First-principles data

Calculations on rhombohedral Ba₂SrW₂O₉ [R3̄m, no. 166] with DFT (LDA) (remark: doubtful) yield a hole mass (harmonic mean over directions) of 1.454 m_e. Calculations on orthorhombic Bi₂S₂Se [Immm, no. 71] with DFT (LDA) (remark: doubtful) yield a hole mass (harmonic mean over directions) of 0.197 m_e.